DFT results

At the HSE level, monoclinic Pd3Co4Ru in Cm shows a net spin moment of 1.40 Bohr magnetons per atom. According to SevenNet-0 (machine-learned potential), tetragonal CoNi2Si2 in I4/mmm has a frequency of the lowest Γ-point optical mode (negative values denote imaginary frequencies) of -111.0 1/cm. According to rMS-RPBEl, NiAgPd2In2 in P3m1 (on the lattice of NiAgCu2In2) has a density of states within about 0.2 eV of the Fermi energy of 0.429 states/eV per atom. At the MEAM (force field) level, FePt5 in C2/m (-1% biaxial strain in the (100) plane) shows a V/N of 14.4 Å3/atom. According to PET-OMat-S (machine-learned potential), CsCl-type CoAl has a K0 of 176 GPa. Experiment gives CoAl (Pm-3m) a bulk modulus of 162 GPa (CsCl type). At the mBEEF level, hexagonal Zn3PdGa3Sn2 in P-62m (remark: doubtful: it includes the strain energy of another functional's geometry) shows a formation energy from the elements of -0.05 eV per atom. According to GGA-PBEsol, tetragonal MoPt4 in I4/mmm has a V/N of 15.0 Å3/atom. According to r²SCAN, monoclinic Al4SiO8 in C2/m (-3.6% biaxial strain in the (001) plane, other dimensions held) has a theoretical Eg (direct) of 6.387 eV. When unstrained Al4SiO8 (mullite, Pbam) is measured, the band gap is 7.7 eV (single crystal, 2:1-mullite). At the optB88-vdW level, monoclinic TaTi2W3Al2 in C2 shows a formation energy from the elements of -0.13 eV per atom. At the revTPSS level, tetragonal SiGa in I-4m2 shows a density of states within about 0.2 eV of the Fermi energy of 0.428 states/eV per atom. At the r²SCAN level, monoclinic Tl2PbBr4 in C2/m (-2.4% uniaxial strain along [100]) shows a harmonic average of the effective mass of holes over crystal directions of 0.454 mₑ. At the mTASK level, TiMnCoGa in F-43m (-1.6% biaxial strain in the (001) plane) shows a net spin moment of 1.22 Bohr magnetons per atom. At the r2SCAN+rVV10 level, tetragonal WRh2 in I4/mmm shows a density of states within about 0.2 eV of the Fermi energy of 0.656 states/eV per atom and a mean magnitude of the group velocity on the Fermi surface of 5.974 10⁵ m/s. At the GGA-PBEsol level, tetragonal CoCu4Ag4 in I4/mmm (remark: not the ground state) shows a V/N of 13.7 Å3/atom. According to r²SCAN, SrPtGa2Si in I4mm (at 7.5 GPa) has a V/N of 18.4 Å3/atom. According to r2SCAN+D3(BJ)-ATM, Ti3Si2O in C2/m has a formation energy from the elements of -1.08 eV per atom.